First-principles data

a dielectric-dependent hybrid+SOC predicts that the junction between KTa0.5Nb0.5O3 and CaZrO3 on SrZrO3(001) has a valence band offset Ev(KTa0.5Nb0.5O3) − Ev(CaZrO3) of 0.648 eV, a theoretical Eg(KTa0.5Nb0.5O3) of 3.05 eV and a theoretical Eg(CaZrO3) of 5.98 eV.
r2SCAN+rVV10 predicts that a film of cubic La2O3(110) on Sb2S3(100) has an ideal work of separation (W_sep) of 0.627 J/m2, a minimum atom–atom distance between film and substrate of 2.01 Å and a dipole potential step across the interface of -1.89 eV.
r2SCAN+rVV10 gives Fm-3m Al(100) on Fd-3m La2Sn2O7(100) a minimum atom–atom distance between film and substrate of 1.77 Å.
r2SCAN+rVV10 with HSE06 band edges predicts that Fm-3m HfO2(110) on F-43m CuI(110) has a valence band offset Ev(HfO2) − Ev(CuI) of -3.28 eV and a conduction band offset Ec(HfO2) − Ec(CuI) of -0.399 eV.
r2SCAN+rVV10 predicts that a film of TiAl(101) on SrTa2O6(100) (remark: this method failed a lab check: work of separation) has an ideal work of separation (W_sep) of 1.45 J/m2.
r2SCAN+rVV10 with HSE06 band edges gives Bi12SiO20(110) deposited on ZnSe(110) a valence band offset Ev(Bi12SiO20) − Ev(ZnSe) of -0.833 eV and a conduction band offset Ec(Bi12SiO20) − Ec(ZnSe) of 0.195 eV.
r2SCAN+rVV10 predicts that a film of AuZn(110) on GaSb(110) (remark: this method failed a lab check: work of separation) has an ideal work of separation (W_sep) of 1.08 J/m2.
r2SCAN+rVV10 with HSE06 band edges predicts that F-43m TiCoSb(110) on Im-3 IrAs3(110) has a valence band offset Ev(TiCoSb) − Ev(IrAs3) of -1.25 eV and a conduction band offset Ec(TiCoSb) − Ec(IrAs3) of -0.576 eV.
r2SCAN+rVV10 with HSE06 band edges predicts that a vertical GaS/MoTe2 heterostructure of monolayers (remark: this method failed a lab check: barrier for holes) has a valence band offset Ev(MoTe2) − Ev(GaS) of 1.75 eV.
r2SCAN+rVV10 with HSE06 band edges gives Ge(110) deposited on B(11-20) a valence band offset Ev(Ge) − Ev(B) of -0.0467 eV and a conduction band offset Ec(Ge) − Ec(B) of -1.43 eV.
r2SCAN+rVV10 predicts that a film of ZnO2H2(101) on rhombohedral Al2O3(01-12), fit 2 has an ideal work of separation (W_sep) of 2.11 J/m2, a minimum atom–atom distance between film and substrate of 1.63 Å and a dipole potential step across the interface of -0.754 eV.
r2SCAN meta-GGA gives a film of Zr on a-ZrO2 (remark: a learned potential made the glass) a work function of the separated electrode of 3.43 eV and an unrelaxed interfacial separation energy per unit area of 4.24 J/m2.